Task: estimate the DFT (r2SCAN) result for tetragonal BaSrTe2 (space group P4/mmm) (ε = +2% along [001], all other strain components zero).
Answer: mean NN distance 3.451 angstrom, shortest center-to-vertex distance in the Sr coordination polyhedron 3.451 angstrom and largest Sr–ligand distance in the first coordination shell 3.519 angstrom

Task: estimate the DFT (r2SCAN) result for orthorhombic V2GeSi3 (space group Amm2) (cell parameters taken from W2GeSi3).
Answer: mean NN distance 2.591 angstrom and mean distance between the vanadium site and the 10 closest atoms 2.635 angstrom

Task: estimate the DFT (r2SCAN) result for Ba2H3Br (space group P-3m1) (+1.5% shear strain between [11-20] and [1-100]).
Answer: mean NN distance 2.767 angstrom, shortest center-to-vertex distance in the Ba coordination polyhedron 2.589 angstrom and largest Ba–ligand distance in the first coordination shell 3.003 angstrom

Task: estimate the DFT (r2SCAN) result for Ti3RuAg4 (space group P4/mmm) (on the lattice of Ti3RuPd4).
Answer: mean NN distance 2.683 angstrom and mean distance between the silver site and the 14 closest atoms 2.885 angstrom

Q: What does DFT (r2SCAN) give for rhombohedral CdZnTe2 (space group R3m) (+4.5% shear deformation between [1-100] and [0001])?
A: The mean NN distance is 2.695 angstrom, the shortest center-to-vertex distance in the Te coordination polyhedron is 2.644 angstrom and the largest Te–ligand distance in the first coordination shell is 2.828 angstrom.

Q: What does DFT (r2SCAN) give for trigonal K3LuTa2O8 (space group P-3m1) (cell parameters taken from K3LuV2O8)?
A: The mean NN distance is 2.022 angstrom and the mean distance between the tantalum site and the 4 closest atoms is 1.843 angstrom.

Task: estimate the DFT (r2SCAN) result for tetragonal FeNi2Cu (space group P4/mmm) (cell parameters taken from FePd2Cu).
Answer: mean NN distance 2.601 angstrom and mean distance between the nickel site and the 12 closest atoms 2.680 angstrom

Q: What does DFT (r2SCAN) give for B20 PtAl (space group P2_13) (+0.75% shear deformation between [110] and [001])?
A: The mean NN distance is 2.601 angstrom, the shortest center-to-vertex distance in the Al coordination polyhedron is 2.598 angstrom and the largest Al–ligand distance in the first coordination shell is 2.633 angstrom.